1. trigonal Al<sub>5</sub>InSb<sub>6</sub> [P31m]: r2SCAN formation energy per atom -0.24 eV per atom
2. monoclinic BrCl<sub>2</sub>Pt [C2/c]: PBEsol formation energy per atom -0.47 eV per atom
3. monoclinic ordered In<sub>0.8</sub>Al<sub>0.1</sub>Ga<sub>0.1</sub>P<sub>0.6</sub>Sb<sub>0.4</sub> [C2]: PET-MAD-S 1.6 (machine-learned potential) K<sub>0</sub> 57 GPa
4. tetragonal Ge<sub>2</sub>MgSc<sub>2</sub> [P4/mbm]: PET-OMat-S (machine-learned potential) formation energy per atom -0.70 eV per atom
5. HfPo [P63/mmc]: OFR2 density of states within about 0.4 eV of the Fermi energy 0.436 states/eV per atom
6. ZnN6 [C2], C substituting for N (site 6 of 8), 2.08% C: HSE06 a 11.17 Å, lattice parameter b 5.791 Å, unit-cell parameter c 7.294 Å, mean distance between the dopant and the closest atom 1.187 Å, change in cell volume per atom 0.263 %
7. Ti2MoAl [P4/mmm], (110) surface, 6.8 Å film: MACE-MPA-0 (machine-learned potential) surface energy σ 2.01 J/m2
8. monoclinic calcium pyrotantalate [C2/m], Mo<sub>Ta</sub>, 1-in-6 replacement: HSE06 substitutional energy 3.67 eV
9. tetragonal GeNbSc [I4/mmm], neutral V<sub>Ge</sub>, cell size N<sub>atoms</sub> = 30: BEEF-vdW density of states within about 0.4 eV of the Fermi energy 0.898 states/eV per atom
10. monoclinic Bi<sub>2</sub>O<sub>5</sub>Sr<sub>2</sub> [P2<sub>1</sub>/m]: r2SCAN a 7.430 Å, lattice parameter b 6.188 Å, unit-cell parameter c 7.664 Å
11. monoclinic AlN<sub>7</sub>Sc<sub>6</sub> [C2/m], (001)-oriented surface, 13.8 Å thick layer: mBEEF computed VBM–CBM gap 0.97 eV
12. monoclinic BaMg<sub>2</sub>Sb<sub>2</sub> [C2/c], Se<sub>Sb</sub>, 1-in-16 replacement: HSE06 (remark: doubtful) total spin magnetic moment of the cell 1 μ_B